{"formula": "tetragonal YZrRh2", "sg": "P4/mmm", "xc": "DFT-r2SCAN", "plasma frequency [eV]": 5.50, "v_F,rms [×10⁵ m/s]": 5.43, "product of electrical resistivity ρ and carrier mean free path λ [×10⁻¹⁶ Ω m²]": 9.46, "minimum plasma frequency [eV]": 4.61, "largest principal value of ω_p [eV]": 5.89, "ρ × λ (best axis) [×10⁻¹⁶ Ω m²]": 8.57}
{"formula": "monoclinic SrZn11Ga", "sg": "C2/m", "xc": "DFT-r2SCAN", "plasma frequency [eV]": 5.60, "v_F,rms [×10⁵ m/s]": 9.73, "product of electrical resistivity ρ and carrier mean free path λ [×10⁻¹⁶ Ω m²]": 16.3, "minimum plasma frequency [eV]": 4.82, "largest principal value of ω_p [eV]": 6.89, "ρ × λ (best axis) [×10⁻¹⁶ Ω m²]": 11.8}
{"formula": "Ti2Mo2C3", "sg": "C2/m", "xc": "DFT-r2SCAN", "plasma frequency [eV]": 4.00, "v_F,rms [×10⁵ m/s]": 4.46, "product of electrical resistivity ρ and carrier mean free path λ [×10⁻¹⁶ Ω m²]": 14.6, "minimum plasma frequency [eV]": 3.09, "largest principal value of ω_p [eV]": 4.45, "ρ × λ (best axis) [×10⁻¹⁶ Ω m²]": 12.0}
{"formula": "Ag2AuF6", "sg": "C2/c", "xc": "DFT-r2SCAN", "plasma frequency [eV]": 1.62, "v_F,rms [×10⁵ m/s]": 3.38, "product of electrical resistivity ρ and carrier mean free path λ [×10⁻¹⁶ Ω m²]": 63.6, "minimum plasma frequency [eV]": 0.04, "largest principal value of ω_p [eV]": 2.79, "ρ × λ (best axis) [×10⁻¹⁶ Ω m²]": 21.2}
{"formula": "trigonal TiV3Al2C2", "sg": "P3m1", "xc": "DFT-r2SCAN", "plasma frequency [eV]": 3.21, "v_F,rms [×10⁵ m/s]": 2.98, "product of electrical resistivity ρ and carrier mean free path λ [×10⁻¹⁶ Ω m²]": 16.1, "minimum plasma frequency [eV]": 1.76, "largest principal value of ω_p [eV]": 3.73, "ρ × λ (best axis) [×10⁻¹⁶ Ω m²]": 12.3}
{"formula": "hexagonal Y2Rh9B6", "sg": "P6/mmm", "xc": "DFT-r2SCAN", "plasma frequency [eV]": 3.63, "v_F,rms [×10⁵ m/s]": 6.24, "product of electrical resistivity ρ and carrier mean free path λ [×10⁻¹⁶ Ω m²]": 24.5, "minimum plasma frequency [eV]": 3.43, "largest principal value of ω_p [eV]": 4.00, "ρ × λ (best axis) [×10⁻¹⁶ Ω m²]": 22.1}
{"formula": "tetragonal Ru2TaIn", "sg": "P4/mmm", "xc": "DFT-r2SCAN", "plasma frequency [eV]": 2.03, "v_F,rms [×10⁵ m/s]": 2.94, "product of electrical resistivity ρ and carrier mean free path λ [×10⁻¹⁶ Ω m²]": 43.2, "minimum plasma frequency [eV]": 1.07, "largest principal value of ω_p [eV]": 2.37, "ρ × λ (best axis) [×10⁻¹⁶ Ω m²]": 32.8}
{"formula": "orthorhombic Pd14AgAl", "sg": "Amm2", "xc": "DFT-r2SCAN", "plasma frequency [eV]": 4.16, "v_F,rms [×10⁵ m/s]": 3.03, "product of electrical resistivity ρ and carrier mean free path λ [×10⁻¹⁶ Ω m²]": 10.6, "minimum plasma frequency [eV]": 3.17, "largest principal value of ω_p [eV]": 4.77, "ρ × λ (best axis) [×10⁻¹⁶ Ω m²]": 8.28}
{"formula": "hexagonal Y2Fe3Al14", "sg": "P63/mmc", "xc": "DFT-r2SCAN", "plasma frequency [eV]": 2.11, "v_F,rms [×10⁵ m/s]": 2.62, "product of electrical resistivity ρ and carrier mean free path λ [×10⁻¹⁶ Ω m²]": 32.2, "minimum plasma frequency [eV]": 2.01, "largest principal value of ω_p [eV]": 2.30, "ρ × λ (best axis) [×10⁻¹⁶ Ω m²]": 27.7}
{"formula": "GaV2Te4", "sg": "C2/m", "xc": "r2SCAN+rVV10", "plasma frequency [eV]": 1.84, "v_F,rms [×10⁵ m/s]": 3.12, "product of electrical resistivity ρ and carrier mean free path λ [×10⁻¹⁶ Ω m²]": 49.6, "minimum plasma frequency [eV]": 1.10, "largest principal value of ω_p [eV]": 2.47, "ρ × λ (best axis) [×10⁻¹⁶ Ω m²]": 30.3}
{"formula": "CaLa2Rh4Sb3", "sg": "P-4m2", "xc": "DFT-r2SCAN", "plasma frequency [eV]": 2.68, "v_F,rms [×10⁵ m/s]": 3.52, "product of electrical resistivity ρ and carrier mean free path λ [×10⁻¹⁶ Ω m²]": 25.4, "minimum plasma frequency [eV]": 2.29, "largest principal value of ω_p [eV]": 2.85, "ρ × λ (best axis) [×10⁻¹⁶ Ω m²]": 21.9}
{"formula": "tetragonal ScCo4P2", "sg": "P42/mnm", "xc": "DFT-r2SCAN", "plasma frequency [eV]": 2.24, "v_F,rms [×10⁵ m/s]": 2.28, "product of electrical resistivity ρ and carrier mean free path λ [×10⁻¹⁶ Ω m²]": 24.2, "minimum plasma frequency [eV]": 1.77, "largest principal value of ω_p [eV]": 2.96, "ρ × λ (best axis) [×10⁻¹⁶ Ω m²]": 16.1}